DFT results

1. Li4MgZn12Ga12 (I-43m): DFT-r2SCAN shear modulus 24 GPa, Young's modulus 65 GPa